Simulation summary

Compound	Case	Functional	Remark	Result
a-GaZnO (Ga:Zn = 1:2)	Zn atom (bonded to 4 O; 3.52 Å from the defect) at an O vacancy holding two H (charge +2; as one H on metal and a hydroxyl; the missing O was bonded to 1 Ga and 3 Zn; nearest metals Ga at 1.7 Å, Zn at 2.1 Å, Zn at 2.3 Å, Zn at 2.9 Å and Ga at 3.4 Å)	r²SCAN	such values missed their lab check; a learned potential made the glass	C_Q(⁶⁷Zn) -26.9 MHz; electric-field-gradient (EFG) asymmetry η 0.87
Pca2₁ HfO2 with an uncompensated oxygen-vacancy concentration of 1.56% of the O sublattice	film normal (001), 0% biaxial strain, Hf32O63 supercell, collective polarization reversal through Pbcm (No. 57), oxygen crossing the cation planes	GGA-PBEsol	not checked against measurements	polarization reversal barrier 160.9 meV per formula unit; E_reversed − E_initial (dopants fixed in place) 0.0 meV per formula unit; Ps along c (ΔP/2) 67.1 μC cm⁻²
the reaction TaF5* → TaF4* + F* on Al-terminated Al3Ta(110) precovered with 17.9 Ta per nm²	1.4 nm² cell	r2SCAN+rVV10//rev-vdW-DF2	the same calculation in rev-vdW-DF2 missed its lab check on clean surfaces' barriers; an adsorbed state may be short-lived; it may split as it lands	activation energy (Ea) relative to the adsorbed reactant state 0.24 eV
an extra S atom in amorphous Ta36Si14N50	mean over cells, at the most stable site	r²SCAN	a most stable site has a host atom moved to another place, and a lower one may have been missed; a learned potential made the glass	minimum S–host separation 2.33 Å; number of nearest neighbors of S 5
OH-terminated α-cristobalite SiO2(101) with 4.9 single Si-OH groups per nm²	band of the C-C stretch of CH3 bonded to C (mixed with the skeletal bend at C bonded to three C and Hf; 2 modes per cell) at the reacting site after the step O-H* + Hf(MeCp)2Me(OMe) → O-Hf(MeCp)2Me* + MeOH, 1.6 nm² supercell	r2SCAN+rVV10	such values missed their lab check in r2SCAN+rVV10; the product may have lower forms	min. harmonic freq. in the band 639 cm-1; harmonic vibrational frequency of the band's highest mode 643 cm-1
migration of Th along a Σ3 [1-10](112) symmetric tilt grain boundary in fcc-Ir	-	GGA-PBEsol	the same calculation in r2SCAN missed its lab check	Em(Th_Ir–V_Ir) along [1-10] 2.84 eV; Em(Th_Ir–V_Ir) along [11-1] 3.67 eV
V_O near the SiO2/relaxed Si0.25Ge0.75(001) interface	at a depth of 0.3 Å in amorphous SiO2 from interface 1, 2-fold coordinated by Si	HSE	one site in one model	net spin magnetic moment in charge state 0 0.00 Bohr magnetons; shortest Si-Si distance across the vacancy in charge state 0 2.42 Å
reactant-side complex (gas-phase protolysis, Nb(CH3O)F4 + CH3OH → Nb(CH3O)2F3 + HF)	singlet spin state	ωB97X-D3(BJ)	-	distance between the H and F atoms that become bonded in the reaction 2.30 Å; H-F MBO (bond formed on reaction) 0.00
monoclinic hafnia	complex of a N atom occupying an O lattice site and a S atom occupying an O lattice site, charge +1, at a 3-fold site of O, C1 symmetry, local vibrational mode: the only one	PBEsol at r2SCAN's lattice	its lab check passed, but had no case like this; may lie within the host's longitudinal optical band	mode frequency (harmonic) 834 cm-1
(110) face of bare tungsten	ordered monolayer of the carboxylic acid C7H5F9O2 (R-COOH → RCOO* + ½ H2, R = 1H,1H,2H,2H-perfluorohexyl), 2.83 × 10¹⁴ molecules/cm², 1 per cell	r2SCAN+rVV10 on rev-vdW-DF2 geometries	this kind of calculation missed its lab check; such changes were mostly too negative; a carboxylate has bent over, and binds through its carbon too	ΔΦ -0.10 eV
the gas-phase oxidative addition Ru(CH3)Cp(CO) + CH3CH2I → Ru(C2H5)(CH3)CpI(CO)	-	ωB97X-D3(BJ)	-	S(TS) − S(separated reactants) at 298 K and 1 bar on the singlet spin surface -197.7 J/(mol K); ZPE correction to the singlet barrier height measured from the isolated reactants 6.0 kJ/mol
decomposition of SiH3Cl* to SiH3* + Cl* over silicon-terminated tetragonal MoSi2(112) with preadsorbed bromine (6.5 atoms/nm²)	1.24 nm² surface supercell	RPBE//rev-vdW-DF2	the surface itself rearranges; the layer has a lower arrangement that the search missed; the barrier may be too high, as the path starts above the reactants' lowest state; the layer rearranges into a higher form than its reference, and a lower one may exist; the reactant is unbound in this method, so this means little	activation energy (Ea) relative to the adsorbed reactant state 2.76 eV